Within HSE06 hybrid DFT, neutral antisite Sc on the Zr sublattice (next to 5 Mg, 1 Sc and 6 Zr) in Mg3ScZr2 [No. 12] (36-atom host supercell, chemical potentials taken from the elemental phases) (remark: doubtful: it includes the strain energy of another functional's geometry) is found to have a formation enthalpy of -0.05 eV.